Computed values

hexagonal scandium beryllium boride (Sc₃BeB₅) (space group No. 189) / r2SCAN meta-GGA / density 3.44 g/cm³ / cohesive energy 5.93 eV/atom / states at Fermi level 0.286 per eV per atom
Hf4CN3 (space group Pmmm) / DFT (PBEsol) / density 13.72 g/cm³ / energy above competing phases 4 meV/atom / states at Fermi level 0.27 per eV per atom
cubic titanium platinum antimonide (TiPtSb) (space group No. 216) / DFT-LDA / density 10.44 g/cm³ / energy above competing phases 135 meV/atom / states at Fermi level 1.12 per eV per atom
orthorhombic Ag₃CdIn₄ intermetallic (space group No. 38) / r²SCAN+rVV10 / density 8.86 g/cm³ / energy above competing phases 79 meV/atom / cohesive energy 2.64 eV/atom / states at Fermi level 0.32 per eV per atom
MgSiBP3 (space group Cc) / r2SCAN meta-GGA / density 2.49 g/cm³ / energy above competing phases 143 meV/atom / cohesive energy 4.16 eV/atom
Re8OsPt (space group P-3m1) / r2SCAN meta-GGA / density 21.30 g/cm³ / energy above competing phases 6 meV/atom / cohesive energy 7.54 eV/atom / states at Fermi level 0.54 per eV per atom
PdBe2 (space group P63/mmc) / r2SCAN meta-GGA / density 6.91 g/cm³ / energy above competing phases 37 meV/atom / cohesive energy 4.31 eV/atom / states at Fermi level 0.30 per eV per atom
tetragonal silver lead zinc oxide (AgPbZn₂O₄) (space group No. 121) / r2SCAN meta-GGA / density 7.27 g/cm³ / energy above competing phases 166 meV/atom / cohesive energy 3.52 eV/atom / states at Fermi level 0.18 per eV per atom
monoclinic Y₃BiOF₁₀ (space group No. 6) / r2SCAN meta-GGA / density 5.82 g/cm³ / cohesive energy 5.62 eV/atom
monoclinic yttrium cadmium molybdenum oxide (Y₄CdMo₃O₁₆) (space group No. 13) / r2SCAN meta-GGA / density 5.51 g/cm³ / cohesive energy 6.21 eV/atom
rock-salt InN / r2SCAN meta-GGA / density 8.48 g/cm³ / energy above competing phases 169 meV/atom / cohesive energy 3.52 eV/atom [observed: InN (P63mc): cohesive energy 3.86 eV per atom (heats of formation); InN (wurtzite, P63mc): density 6810 kg/m³ (300 K)]
tetragonal iron palladium fluoride (Fe₂PdF₆) (space group No. 136) / r²SCAN+U / density 4.78 g/cm³ / energy above competing phases 185 meV/atom
Al2Si4O10(O2) (space group P-1) / r²SCAN+rVV10 / density 2.77 g/cm³ / energy above competing phases 82 meV/atom / cohesive energy 6.29 eV/atom
orthorhombic iron germanide (FeGe) (space group No. 62) / r2SCAN meta-GGA / density 7.73 g/cm³ / energy above competing phases 111 meV/atom / cohesive energy 4.21 eV/atom / states at Fermi level 0.33 per eV per atom
orthorhombic TiNi₈Ga₃ intermetallic (space group No. 71) / r2SCAN meta-GGA / density 8.76 g/cm³ / energy above competing phases 27 meV/atom / cohesive energy 4.57 eV/atom / states at Fermi level 0.44 per eV per atom
tetragonal sodium palladium hydride (Na₂PdH₄) (space group No. 136) / r2SCAN meta-GGA / density 2.87 g/cm³ / energy above competing phases 8 meV/atom / cohesive energy 2.53 eV/atom